First-principles data

| Compound | Space group | Case | Functional | Remark | Result |
|---|---|---|---|---|---|
| a Ge vacancy near the interface of SiO2 on Si0.75Ge0.25(001) strained to Si | - | 6.1 Å into the Si0.75Ge0.25 from interface 2, at a site bonded to 1 Ge + 3 Si | HSE06 | one site in one model; a nearby site is lower; a lower state of another sort isn't counted; not converged with the cell's size; this method missed its lab check | effective correlation energy U_eff at charge state 0 0.47 eV; effective correlation energy U_eff at charge state -1 0.29 eV |
| Y at the Σ9 (114)[1-10] symmetric tilt grain boundary in bcc Mo | - | one solute atom per 0.84 nm² | PBEsol | only its sign in r2SCAN was checked against measurements | Rice-Wang strengthening energy per solute atom (positive = strengthening, negative = embrittling), solute in its most stable site on either fracture surface -0.80 eV |
| interstitial H in amorphous In-Zn oxide (In:Zn = 1:3) | - | 153-atom sample no. 4 | HISS + transition-state theory with r²SCAN prefactors | a learned potential made the glass; the activation energy is too high, to judge by measurements | log₁₀(D₀ / cm² s⁻¹) for charge state +1, 100–400 °C -1.0 |
| HfZrO4 | Pc | N on O's site next to Sc on Hf's site, polar orthorhombic phase, Hf and Zr in alternate (001) planes, charge +1, spin 1/2, on the O site with 2 Hf and 1 Zr at a mean 2.11 Å, about C1 symmetry, nucleus: O with 2 Zr at 2.04 to 2.15 Å and 1 Hf at 2.09 Å, 2.58 Å from the atom with the most spin | HSE06 | - | ¹⁷O hyperfine coupling (A_xx + A_yy + A_zz)/3 -9.10 MHz; ¹⁷O anisotropic hfi parameter (A∥ − a)/2 -4.93 MHz; ¹⁷O NQCC 1.75 MHz; η_Q 0.21; net spin within the atom's Voronoi cell 0.029 electrons; spin-up minus spin-down s occupation in the atom's PAW sphere 0.001 electrons |
| initially bare TiN(100), after 5.6 exchanges per nm² of N for O | - | one impact of a neutral 25 eV Ar atom, 0 K slab, normal-incidence trajectory whose line lies 1.02 Å from O at the top and 1.35 Å from Ti 0.2 Å under the top | RPBE on r²SCAN geometries | not checked against measurements; one trajectory, not a mean | total-energy difference, final state (relaxed slab, departed species at rest) minus initial state (undisturbed slab, free projectile) 1.42 eV |
| amorphous InGaZnO4 with 6.9 OH per nm² | - | band of the Ga-O stretch of O bonded to Ga and W (one mode per cell) at the reacting site before the step O-WF5* + H2O → O-WF4(OH)* + HF (earlier: WF6 binds at O-H and loses F as HF), 1.2 nm² cell | r²SCAN+rVV10 | one small patch, and a learned potential made the glass | d_avg of the bonds involved in the stretching mode 1.900 Å; longitudinal Cartesian force constant between the bonded atoms 7.2 eV/Å² |
| a single Co adatom on Ta(110) with Zn in a quarter of its top layer | - | - | RPBE | the same calculation in r2SCAN+rVV10 missed its lab check on metal adatoms; functionals disagree on its spin; the added element's arrangement is assumed | adatom binding energy relative to the free atom (negative = bound) -4.169 eV |
| β-Si3N4(0001) termination carrying 6.0 NH2 + 6.0 NH per nm² | - | N atom (in C2H10N3Si; bonded to 2 C and Si) of the adsorbed product of the step N-SiH(NMe2)2* + N2H4 → N-SiH(NMe2)(NHNH2)* + HNMe2 (earlier: SiH(NMe2)3 binds at N-H and loses NMe2 as HNMe2), adsorbed at an areal density of 0.67/nm² | r²SCAN ΔSCF on r²SCAN+rVV10 geometries | not checked against measurements; the product may have lower forms | N 1s BE shift relative to N coordinated to 2 C and one Si in tris(dimethylamino)silane (TDMAS) vapor -0.98 eV; N 1s BE shift (initial-state only, vs. N bound to 2 C and Si in (Me2N)3SiH gas) -0.14 eV; final-state contribution to the N 1s core-level shift vs. N bonded to 2 C and Si in gas-phase SiH(NMe2)3 -0.84 eV |
| 4H-silicon carbide | No. 186 | magnesium–chlorine complex (Mg(Si)–Cl(C)), ground-state structure at each charge state q | HSE06 | not checked against measurements | lowest principal elastic dipole moment at charge 0 (positive sign: defect expands the lattice) 19.5 eV; middle principal value of the elastic dipole tensor P_ij at q = 0 (positive = expands the crystal) 25.2 eV; largest eigenvalue of the defect force-dipole tensor at charge 0 (positive when the defect expands the lattice) 28.3 eV |
| silanol-terminated SiO2 (α-cristobalite, (101) face) with 4.9 single ≡Si–OH sites per nm² | - | O atom (in a molecule with no bond to the surface; bonded to C and Si; accepting an H bond from O; one of 2 alike) of intact adsorbed SiMe2(OMe)2, adsorbed at an areal density of 0.61/nm² | HSE06 ΔSCF on r²SCAN+rVV10 geometries | not checked against measurements | core-level O 1s binding-energy shift (relative to O bonded to C and Si in gaseous SiMe2(OMe)2) 0.46 eV |
| stibnite antimony trisulfide | - | indium dopant on an antimony site, substitutional on Wyckoff site 4c, surrounded by 5 sulfur atoms at a mean 2.70 Å, atoms taken from and returned to the pure elements | HSE06 | not checked against measurements | formation energy ΔE_f with the Fermi level at the center of the bandgap -0.50 eV; q minimizing the formation energy E_f(q) at E_F = E_g/2 above the VBM 0.00 e; formation energy E_f of the defect with charge 0 for a Fermi level at the top of the valence band -0.50 eV; formation energy E_f of the defect with charge -2 for a Fermi level at the top of the valence band 2.46 eV |
| amorphous multicomponent oxide with In, Ga and Zn cations in a mole ratio of 1:1:2 | - | O atom (of those within 4 Å) whose 1s level changes most at an O vacancy holding two H (charge 0) | LAK on r²SCAN geometries | such values missed their lab check; a learned potential made the glass; some sites include a lasting rearrangement of the glass | mean magnitude of the ¹⁷O quadrupolar coupling constant C_Q over 8 sites 2.51 MHz; min abs(C_Q) of ¹⁷O over 8 sites 1.01 MHz; maximum absolute nuclear quadrupole coupling constant C_Q of oxygen-17 among 8 sites 5.01 MHz; spread (1 s.d.) in the absolute value of the nuclear quadrupole coupling constant C_Q of ¹⁷O among 8 sites 1.35 MHz |
| tungsten | No. 229 | [010] step on the (100) surface, average over 13-fold coordinated W atoms (neighbors within 3.28 Å) on the stepped (501) surface with 7.9 Å wide terraces and unreconstructed single-layer steps | PBEsol | - | outward relaxation perpendicular to the vicinal surface relative to the bulk-terminated position 0.02 Å; average change from bulk in the lengths of bonds to neighboring atoms -0.6 %; ε_d − E_F (occupied states only) -3.00 eV |
| the transition state of the gas-phase protolysis Ru(EtCp)(dmpd) + HI → Ru(dmpd)I + EtCpH | - | singlet path; EtCpH: 1-ethylcyclopentadiene, dmpd: 2,4-dimethylpentadienyl | ωB97X-D3(BJ) | a structure keeps a stray imaginary mode | breaking ruthenium–carbon bond distance 2.18 Å; MBO(Ru–C) for the breaking bond 1.24; breaking hydrogen–iodine bond distance 1.64 Å; MBO(H–I) for the breaking bond 0.82; Ru···I separation in the nascent bond 3.02 Å; Ru–I Mayer bond order (forming bond) 0.30 |
| Ir(111), with a quarter layer of O in fcc hollows (2×2) | - | band of the antisymmetric C-H stretch of CH3 bonded to Pt (6 modes per cell) at the reacting site after the step Pt(MeCp)Me3 → C9H15Pt* + H* (Pt(MeCp)Me3 dissociates at a C-H bond of the ring's methyl), 1.0 nm² cell | rev-vdW-DF2 | not checked against measurements; the product may have lower forms | per-cell infrared absorption intensity for light polarized normal to the surface 35 km/mol |
| fluorinated wurtzite ZnO(10-10) with 11.9 F per nm² | - | surface F atom (bonded to 2 Zn, and to In of the adsorbate; 0.1 Å below the adsorbate-free surface's top heavy atom) beside reacted InMe3 (split into C2H6In (on F and O) and CH3 (on Zn)), adsorbed at an areal density of 0.75/nm² | PBEsol ΔSCF on r²SCAN+rVV10 geometries | its lab check passed, but had no case like this; the surface is metastable, as it has a lower form; other products may be lower | E_B(F 1s) (adsorbate-free surface E_vac = 0, calibrated to one experimental line) 690.99 eV |